DFT results

When tellurium substituting for oxygen (Te(O)) in m-zirconium oxide (charge -1, spin 1/2, on the O site with 3 Zr at a mean 2.09 Å, about C1 symmetry, nucleus: Zr with 7 O at 2.04 to 2.39 Å and 1 Te at 3.41 Å, 4.12 Å from the atom with the most spin) is calculated with PBEsol on HSE06 geometries (remark: not checked against measurements), the quadrupole coupling eQVzz/h of ⁹¹Zr is 30.1 MHz.

When the magnesium–vacancy complex (Mg(Hf)–v(O)) in ordered Hf0.5Zr0.5O2 (Pc, No. 7) (polar orthorhombic phase, Hf and Zr in alternate (001) planes, charge -1, spin 1/2, on the O site with 2 Hf and 1 Zr at a mean 2.11 Å, about C1 symmetry, nucleus: Zr with 7 O at 2.04 to 2.28 Å, 3.54 Å from the atom with the most spin) is calculated with r²SCAN on HSE06 geometries, the quadrupole coupling eQVzz/h of ⁹¹Zr is 22.5 MHz and the net spin on the atom (in its Voronoi cell) is 0.009 electrons.

When the fluorine–hydrogen complex (F(O)–H(i)) in zircon (ZrSiO4) (charge +1, spin 1/2, about C1 symmetry, nucleus: Zr with 7 O at 2.12 to 2.49 Å and 1 F at 2.35 Å, with the most spin) is calculated with DD-PBE0 on HSE06 geometries (remark: not checked against measurements; this charge is never the stable one), the quadrupole coupling eQVzz/h of ⁹¹Zr is 54.3 MHz.

When the germanium–zirconium complex (Ge(Al)–Zr(Al)) in wurtzite aluminium nitride (charge -1, spin 1/2, about Cs symmetry, nucleus: Zr with 4 N at 2.01 to 2.28 Å and 1 Ge at 2.60 Å, part of the defect and with the most spin) is calculated with r²SCAN on HSE06 geometries (remark: not checked against measurements), the quadrupole coupling eQVzz/h of ⁹¹Zr is 38.6 MHz.

We ran r²SCAN on HSE06 geometries on zirconium substituting for gallium (Zr(Ga)) in zinc-blende gallium(III) arsenide (F-43m, No. 216) (charge 0, spin 1/2, about D2 symmetry, nucleus: Zr with 4 As at 2.61 Å, part of the defect and with the most spin) (remark: not checked against measurements; another electronic state than HSE06's) and found that its quadrupole coupling eQVzz/h of ⁹¹Zr is 5.03 MHz.

We ran PBEsol on HSE06 geometries on the niobium–zirconium complex (Nb(Hf)–Zr(Hf)) in monoclinic hafnium dioxide (charge 0, spin 1/2, about C1 symmetry, nucleus: Zr with 7 O at 2.04 to 2.27 Å, part of the defect, 3.92 Å from the atom with the most spin) (remark: not checked against measurements) and found that its quadrupole coupling eQVzz/h of ⁹¹Zr is -22.7 MHz.